Crystal, Space group, Case, Functional, Remark, Result
Na₂LiPSe₄ (1 0 0) surface, "I-4, #82", 7.1 Å thick layer, HSE06 hybrid DFT, -, mean distance to the nearest neighbour 2.429 Å; distance between the film's outermost nuclei 6.119 Å; shortest distance between two atoms 2.173 Å
Zr2TaSnSe8, Pm, "sheet, 2 layers", r²SCAN+D3(BJ), -, mean distance to the nearest neighbour 2.638 Å; height between the outermost atoms 9.451 Å; mean spacing of the layers 6.184 Å
V₃Ru₄Zn (11-20) surface, "R-3m, #166", 10.5 Å thick layer, r2SCAN meta-GGA, -, mean distance to the nearest neighbour 2.482 Å; distance between the film's outermost nuclei 8.938 Å; shortest distance between two atoms 2.396 Å
Ti₆CSb₂ (1 0 1) surface, "Fm-3m, #225", 9.6 Å thick layer, DFT (PBEsol), -, mean distance to the nearest neighbour 2.255 Å; distance between the film's outermost nuclei 7.561 Å; shortest distance between two atoms 2.031 Å
HgZnSSe, P2221, "(110) surface, 8.1 Å film", HSE06 hybrid DFT, -, mean distance to the nearest neighbour 2.386 Å; distance between the film's outermost nuclei 6.869 Å; shortest distance between two atoms 2.271 Å
Zr₄PtZn (1 0 0) surface, "C2/m, #12", 21.7 Å thick layer, DFT (PBEsol), -, mean distance to the nearest neighbour 2.826 Å; distance between the film's outermost nuclei 19.68 Å; shortest distance between two atoms 2.717 Å
LaFe₂AlO₆ (1 0 0) surface, "Imm2, #44", 11.1 Å thick layer, r2SCAN meta-GGA, -, mean distance to the nearest neighbour 1.959 Å; distance between the film's outermost nuclei 10.34 Å; shortest distance between two atoms 1.841 Å
AuSn₅P₄ (1 0 0) surface, "I4/mmm, #139", 3.9 Å thick layer, DFT (PBEsol), -, mean distance to the nearest neighbour 2.622 Å; distance between the film's outermost nuclei 2.706 Å; shortest distance between two atoms 2.570 Å
Cd₂SnS₂Se (11-20) surface, "P3m1, #156", 7.9 Å thick layer, r2SCAN meta-GGA, -, mean distance to the nearest neighbour 2.587 Å; distance between the film's outermost nuclei 7.087 Å; shortest distance between two atoms 2.504 Å
CaY₂Zn₂ (1 0 0) surface, "P4/mbm, #127", 12.3 Å thick layer, r2SCAN meta-GGA, -, mean distance to the nearest neighbour 2.923 Å; distance between the film's outermost nuclei 10.02 Å; shortest distance between two atoms 2.720 Å
MgYPt2Si2, P-3m1, "(11-20) surface, 4.2 Å film", r2SCAN meta-GGA, -, mean distance to the nearest neighbour 2.554 Å; distance between the film's outermost nuclei 2.668 Å; shortest distance between two atoms 2.414 Å
RaSb2O6, P-31m, "(10-11) surface, 11.0 Å film", HSE06 hybrid DFT, -, mean distance to the nearest neighbour 2.044 Å; distance between the film's outermost nuclei 9.609 Å; shortest distance between two atoms 1.850 Å
Zr₂Co₂Cu (1 0 1) surface, "P4/mbm, #127", 12.2 Å thick layer, r2SCAN meta-GGA, -, mean distance to the nearest neighbour 2.459 Å; distance between the film's outermost nuclei 11.16 Å; shortest distance between two atoms 2.308 Å
SrCa₂Pd₂ (1 0 0) surface, "P4/mbm, #127", 11.8 Å thick layer, r2SCAN meta-GGA, -, mean distance to the nearest neighbour 2.854 Å; distance between the film's outermost nuclei 10.36 Å; shortest distance between two atoms 2.691 Å
Ni₄Zn₃Ge (1 0 0) surface, "I4/mmm, #139", 5.7 Å thick layer, r2SCAN meta-GGA, -, mean distance to the nearest neighbour 2.413 Å; distance between the film's outermost nuclei 4.270 Å; shortest distance between two atoms 2.317 Å
V₄Mo₅ (1 1 0) surface, "I4/mmm, #139", 19.4 Å thick layer, r2SCAN meta-GGA, -, mean distance to the nearest neighbour 2.618 Å; distance between the film's outermost nuclei 17.25 Å; shortest distance between two atoms 2.547 Å
CaAuAgIn (1 1 0) surface, "F-43m, #216", 9.8 Å thick layer, r2SCAN meta-GGA, -, mean distance to the nearest neighbour 2.905 Å; distance between the film's outermost nuclei 8.340 Å; shortest distance between two atoms 2.872 Å
InGa₂P₂Sb (0 1 0) surface, "Imm2, #44", 8.2 Å thick layer, r2SCAN meta-GGA, -, mean distance to the nearest neighbour 2.448 Å; distance between the film's outermost nuclei 6.819 Å; shortest distance between two atoms 2.337 Å
TaPt, Pmma, "(001) surface, 5.0 Å film", r2SCAN meta-GGA, -, mean distance to the nearest neighbour 2.728 Å; distance between the film's outermost nuclei 2.842 Å; shortest distance between two atoms 2.728 Å
TaMo3CN, Imm2, "(100) surface, 8.5 Å film", r2SCAN meta-GGA, -, mean distance to the nearest neighbour 2.083 Å; distance between the film's outermost nuclei 6.919 Å; shortest distance between two atoms 2.013 Å
Pt₃PdSe₈, "R-3m, #166", "2D sheet, 1 monolayer", r²SCAN+D3(BJ), -, mean distance to the nearest neighbour 2.505 Å; height between the outermost atoms 2.657 Å; lattice constant a 7.365 Å
HfNb₂Sb (0 0 1) surface, "Cmcm, #63", 7.1 Å thick layer, r2SCAN meta-GGA, -, mean distance to the nearest neighbour 2.780 Å; distance between the film's outermost nuclei 6.168 Å; shortest distance between two atoms 2.668 Å
BaPd₂Ge (10-10) surface, "R-3m, #166", 12.6 Å thick layer, r2SCAN meta-GGA, -, mean distance to the nearest neighbour 2.693 Å; distance between the film's outermost nuclei 11.26 Å; shortest distance between two atoms 2.453 Å
Mg₂MnSe₃ (1 0 0) surface, "Imm2, #44", 8.4 Å thick layer, HSE06 hybrid DFT, not the ground state, mean distance to the nearest neighbour 2.510 Å; distance between the film's outermost nuclei 6.625 Å; shortest distance between two atoms 2.484 Å